Crystal  Space group  Case  Method  Result
SrMgAuSi2  I-4m2  -  hybrid DFT (HSE06)  volume 20.5 Å³/atom
N-Nb2O5  #12  -3.6% biaxial strain in the (001) plane, other dimensions held  hybrid DFT (HSE06)  mean distance to the nearest neighbour 1.826 Å; shortest distance from O to its first shell of neighbours 1.727 Å; longest distance from O to its first shell of neighbours 1.960 Å
Os4Al  I4/m  -  DFT (PBEsol)  density 18.74 g/cm³; mean distance to the nearest neighbour 2.666 Å; lattice constant a 6.047 Å; lattice constant c 3.819 Å; mean distance from the Os site to its 12 nearest neighbours 2.701 Å
tetragonal HfRh5Ni2  #139  -  DFT (PBEsol)  formation energy -0.31 eV/atom
tetragonal LiCo2SbSe4  #121  -  DFT (LDA)  density of states within about 0.2 eV of the Fermi level 0.869 states/eV per atom
YLuAl2O6  P-3m1  +2% uniaxial strain along [1-100], other dimensions held  TASK  mean electron effective mass 0.43 m_e
triclinic Pb4Cu4TeSSe4  #2  +2.4% biaxial strain in the (100) plane  B3LYP  calculated smallest direct gap 1.325 eV
HfAuZn4  F-43m  -  hybrid DFT (HSE06)  calculated band gap 0.00 eV